Simulation summary

compound & system & functional & remark & surface stress f$_{xx}$ (x along the 7.19 Å cell edge, tensile > 0) [N/m] & surface stress component perpendicular to the 7.19 Å axis (positive in tension) [N/m] & shear surface stress along the 7.19 Å cell edge (absolute value) [N/m] \\
\hline
freestanding (101)-oriented tetragonal ZrO$_{2}$ (P42/nmc) thin film with a thickness of 3 cation layers & indices for (a, b, c) = (3.6, 3.6, 5.2) Å, 4 H$_{2}$O(ads) per 45 Å² on each side & r²SCAN+rVV10 & not checked against measurements & -1.26 & 0.97 & 0.00 \\